compound  case  theory  remark  result
amorphous HfO2 with 6.7 OH per nm²  reaction O-H* + Hf(MeCp)2Me(OMe) → O-Hf(MeCp)2Me* + MeOH (Hf(MeCp)2Me(OMe) = methoxo(methyl)bis(methylcyclopentadienyl)hafnium) at a full inhibitor layer of ethanol (bound by EtOH + OH* → C2H5O* + H2O; 5.9 per nm²), less one molecule per cell,, 1.19 nm² cell, gas at 10 Pa  transition-state theory on r²SCAN+rVV10  not checked against measurements; a spectator ligand has slipped on or left its metal; one patch of a glass that a learned potential made; with estimated vibrations  log10 of the net rate per site in s⁻¹, ignoring competing reactions (150 °C) -27.1; log10 of the net rate per site in s⁻¹, ignoring competing reactions (250 °C) -22.7; log10 of the net rate per site in s⁻¹, ignoring competing reactions (350 °C) -19.7
clean (100)-oriented TiN surface  reaction MoCl5 → MoCl4* + Cl* at a full inhibitor layer of acetone (bound by acetone → C3H5O* + ½ H2; 3.4 per nm²), 1.78 nm² of surface per supercell  r²SCAN+rVV10  not checked against measurements  reaction energy (from the separated reactants to the adsorbed products) -3.64 eV
bare W(110) surface  reaction MoO2Br2 → MoO2Br* + Br*, 1.13 nm² supercell, gas pressure 10 Pa  transition-state theory on r²SCAN+rVV10  this method missed its lab check on sticking probabilities; a higher saddle may lie on the way; a lower, reacted state exists; the saddle may be that of another motion  Arrhenius activation energy of the reaction from the adsorbed state (250 °C) 0.07 eV; log10 of the prefactor of the reaction from the adsorbed state in s⁻¹ (250 °C) 12.2; log10 of the rate constant of the reaction from the adsorbed state in s⁻¹ (250 °C) 11.5; log10 of the reverse rate constant in s⁻¹ (250 °C) 10.7; log10 of the forward rate per site in s⁻¹, ignoring the reverse reaction (250 °C) 4.1
amorphous SiO2 with 4.1 OH per nm²  reaction O-[C3H9Si]* + Ru(EtCp)(NC4H4) → O-Ru(NC4H4)* + [C3H9Si]EtCp (Ru(EtCp)(NC4H4) = (ethylcyclopentadienyl)(pyrrolyl)ruthenium) at a full inhibitor layer of (dimethylamino)trimethylsilane (bound by SiMe3(NMe2) + H* → SiC3H9* + C2H7N; 2.8 per nm²), 1.45 nm² cell, gas at 10 Pa  transition-state theory on rev-vdW-DF2//r²SCAN+rVV10  not checked against measurements; from a constrained structure, not a true saddle; one patch of a glass that a learned potential made; the slab has a lower form; with estimated vibrations  log10 of the rate constant of the reaction from the adsorbed state in s⁻¹ (250 °C) -31.5
bare Ru(0001) surface  reaction Ru(tmm)(CO)3 → C7H5O3Ru* + H* (by C-H scission; Ru(tmm)(CO)3 = tricarbonyl(trimethylenemethane)ruthenium) at a full inhibitor layer of butanoic acid (bound by nPrCOOH → C4H7O2* + ½ H2; 6.3 per nm²), less one molecule per cell,, 1.57 nm² of surface per supercell  optB88-vdW//r²SCAN+rVV10  not checked against measurements; the inhibitors move aside, over an unknown barrier  reaction energy (from the separated reactants to the adsorbed products) 1.01 eV
bare Cu(111)  reaction C2H5S2* → C2H5S* + S* at a full inhibitor layer of 1,2-ethanedithiol (bound by ethanedithiol → C2H5S2* + ½ H2; 6.1 per nm²), 1.48 nm² cell  transition-state theory on optB88-vdW//r²SCAN+rVV10  r2SCAN+rVV10 missed its lab check on layers' densities and losses; a surface atom is also pulled from its site; with estimated vibrations  log10 of the rate constant of the forward reaction in s⁻¹ (250 °C) 4.0